First-principles data

| Crystal | Space group | System | Functional | Remark | Result |
|---|---|---|---|---|---|
| CuRu5W2 | Amm2, No. 38 | - | MACE-MPA-0 (machine-learned potential) | without LO-TO splitting | maximum zone-center phonon frequency (no LO-TO splitting) 219 cm^-1 |
| V2MnBaK2O8 | P-3m1, No. 164 | (11-20)-plane biaxial strain: -2% | EV93 | - | magnetization M 0.36 μB/atom |
| GaZnFe4N2 | P-6m2, No. 187 | - | DFT-PBEsol | doubtful: it relaxed to a cell whose proportions differ from the given one's by over 8% | heat of formation -0.17 eV atom⁻¹ |
| Pb4CdTe5 | I4/mmm, No. 139 | - | DFT-r2SCAN | doubtful | hole effective mass (harmonic mean over directions) 0.170 m_e |
| AlOsO4 | P2_1/c, No. 14 | - | DFT-PBEsol | - | electronic DOS in a window of about ±0.4 eV centered on the Fermi energy 0.530 states/eV per atom; spin polarisation near the Fermi level -17.48 %; largest local spin magnetic moment μ_spin 0.462 μ_B |
| Cu7VGe2 | I4/mmm, No. 139 | constrained to the VPt7Ge2 lattice | DFT-PBEsol | - | magnetization M 0.30 μB/atom |
| AlAg4Sc5 | P4/mmm, No. 123 | (100)-plane biaxial strain: +1.5% | DFT-PBEsol | - | electronic DOS in a window of about ±0.2 eV centered on the Fermi energy 0.772 states/eV per atom; E_strain 1.962 meV/atom; mean in-plane normal stress in the tension-positive convention 1.216 GPa |
| ZnCu6O8 | Fm-3m, No. 225 | -1% [111] uniaxial strain | DFT-r2SCAN | - | mean atomic volume 12.2 Å³/atom |
| SnZnGeO5 | C2/c, No. 15 | - | DFT-r2SCAN | - | computed band-gap energy 2.54 eV |
| ordered Mo1.5W1.5Si | R32, No. 155 | (0001)-plane biaxial strain: +1% | DFT-HSE06 | - | computed band-gap energy 0.00 eV |
| Hg5SrP4 | P-3m1, No. 164 | - | DFT-PBEsol | - | heat of formation -0.06 eV atom⁻¹ |
| PdCsO6Br | P312, No. 149 | - | SevenNet-l3i5 (machine-learned potential) | - | heat of formation -0.28 eV atom⁻¹ |
| Al2B6N5P3 | P3m1, No. 156 | +2% [1-100] uniaxial strain | TM | - | median energy of optical excitations 6.989 eV |
| Fe5GaSi2 | I4/mmm | on the lattice of Fe5GaGe2 | PBEsol+DMFT | - | largest long-lived d-shell local moment in the paramagnetic state 2.267 μ_B; highest instantaneous on-site magnetic moment of the d electrons 2.556 μ_B |
| Zr4ZnC2Bi | P-6m2, No. 187 | (10-10)-plane biaxial strain: +1% | DFT-PBEsol | - | electronic DOS in a window of about ±0.2 eV centered on the Fermi energy 0.585 states/eV per atom; E_strain 1.720 meV/atom; mean in-plane normal stress in the tension-positive convention 1.940 GPa |
| MnNaPO5 | P-1, No. 2 | - | DFT-r2SCAN | - | mean atomic volume 10.3 Å³/atom |